Simulation summary

crystal & system & theory & remark & result \\
\hline
amorphous In-Ga-Zn-O (In:Ga:Zn = 1:3:2) & hydroxyl's O at interstitial H (charge +1) & HSE06 on r2SCAN geometries & such values missed their lab check; a learned potential made the glass; some sites include a lasting rearrangement of the glass & average absolute ¹⁷O quadrupole coupling constant C_Q for 35 sites 5.83 MHz; unsigned ¹⁷O QCC (C_Q), min. over 35 sites 2.81 MHz; upper end of the range of ¹⁷O C_Q magnitudes across 35 sites 8.66 MHz; spread (1 s.d.) in the absolute value of the nuclear quadrupole coupling constant C_Q of ¹⁷O among 35 sites 1.27 MHz; average of abs(C_Q) for oxygen-17 over the 3 sites where it is bound to 2 Ga 6.71 MHz; site-averaged magnitude of C_Q for ¹⁷O coordinated to 1 Ga and 1 Zn (5 sites) 6.67 MHz \\
amorphous In-Ga-Zn-O (In:Ga:Zn = 3:1:2) & O atom (of those within 4 Å) whose 1s level changes most at an O vacancy (charge +2) & HSE06 on r2SCAN geometries & such values missed their lab check; a learned potential made the glass; some sites aren't minima in HSE06; some sites include a lasting rearrangement of the glass & average absolute ¹⁷O quadrupole coupling constant C_Q for 29 sites 3.66 MHz; unsigned ¹⁷O QCC (C_Q), min. over 29 sites 1.17 MHz; upper end of the range of ¹⁷O C_Q magnitudes across 29 sites 6.38 MHz; spread (1 s.d.) in the absolute value of the nuclear quadrupole coupling constant C_Q of ¹⁷O among 29 sites 1.29 MHz; mean magnitude of the nuclear quadrupole coupling constant C_Q of ¹⁷O over the 6 sites bonded to 2 In, 1 Ga and 1 Zn 3.43 MHz; site-averaged magnitude of C_Q for ¹⁷O coordinated to 2 In and 2 Zn (5 sites) 2.47 MHz \\
amorphous In-Ga-Zn-O (In:Ga:Zn = 2:1:3) & hydroxyl's O at interstitial H (charge -1; with two electrons trapped on metals) & r2SCAN meta-GGA & such values missed their lab check; a learned potential made the glass; most sites may ionize in a larger cell; some sites aren't minima in HSE06; most sites include a lasting rearrangement of the glass; most sites are probably less stable than at charge +1 & average of abs(C_Q) for oxygen-17 over the 4 sites where it is bound to 3 Zn 4.41 MHz \\
amorphous In-Ga-Zn-O (In:Ga:Zn = 2:1:1) & O atom (of those within 4 Å) whose 1s level changes most at interstitial H (charge -1) & HSE06 on r2SCAN geometries & such values missed their lab check; a learned potential made the glass; some sites aren't minima in HSE06; some sites include a lasting rearrangement of the glass; most sites probably have a lower form & average absolute ¹⁷O quadrupole coupling constant C_Q for 32 sites 3.85 MHz; unsigned ¹⁷O QCC (C_Q), min. over 32 sites 1.39 MHz; upper end of the range of ¹⁷O C_Q magnitudes across 32 sites 5.76 MHz; spread (1 s.d.) in the absolute value of the nuclear quadrupole coupling constant C_Q of ¹⁷O among 32 sites 1.27 MHz; site-averaged magnitude of C_Q for ¹⁷O coordinated to 2 In and 1 Zn (6 sites) 4.42 MHz \\
amorphous In-Zn-O with In:Zn = 1:2 & O atom (of those within 4 Å) whose 1s level changes most at an O vacancy holding one H (charge -1; with two electrons trapped on metals) & HSE06 on r2SCAN geometries & such values missed their lab check; a learned potential made the glass; most sites may ionize in a larger cell; some sites include a lasting rearrangement of the glass; most sites are probably less stable than at charge +1 & site-averaged magnitude of C_Q for ¹⁷O coordinated to 1 In and 3 Zn (6 sites) 2.61 MHz; average of abs(C_Q) for oxygen-17 over the 3 sites where it is bound to 4 Zn 2.56 MHz \\
amorphous Ga-Zn-O with Ga:Zn = 1:2 & O atom (of those within 4 Å) whose 1s level changes most at an O vacancy (charge 0) & r2SCAN meta-GGA & such values missed their lab check; a learned potential made the glass; some sites include a lasting rearrangement of the glass & site-averaged magnitude of C_Q for ¹⁷O coordinated to 1 Ga and 3 Zn (5 sites) 3.37 MHz; average of abs(C_Q) for oxygen-17 over the 8 sites where it is bound to 4 Zn 2.43 MHz \\
amorphous Ga-Zn-O with Ga:Zn = 2:1 & O atom (of those within 4 Å) whose 1s level changes most at an O vacancy holding one H (charge +1) & r2SCAN meta-GGA & such values missed their lab check; a learned potential made the glass; some sites include a lasting rearrangement of the glass & average of abs(C_Q) for oxygen-17 over the 8 sites where it is bound to 3 Ga 5.69 MHz; site-averaged magnitude of C_Q for ¹⁷O coordinated to 1 Ga and 2 Zn (4 sites) 5.04 MHz \\
a-InGaZnO$_{4}$ (low density, 5.24 g/cc) & O atom (of those within 4 Å) whose 1s level changes most at an O vacancy holding one H (charge -1; with two electrons trapped on metals) & LAK on r2SCAN geometries & such values missed their lab check; a learned potential made the glass; some sites may ionize in a larger cell; some sites include a lasting rearrangement of the glass; most sites are probably less stable than at charge +1 & average absolute ¹⁷O quadrupole coupling constant C_Q for 30 sites 3.55 MHz; unsigned ¹⁷O QCC (C_Q), min. over 30 sites 1.43 MHz; upper end of the range of ¹⁷O C_Q magnitudes across 30 sites 5.63 MHz; spread (1 s.d.) in the absolute value of the nuclear quadrupole coupling constant C_Q of ¹⁷O among 30 sites 1.16 MHz; site-averaged magnitude of C_Q for ¹⁷O coordinated to 1 Ga and 2 Zn (3 sites) 4.38 MHz \\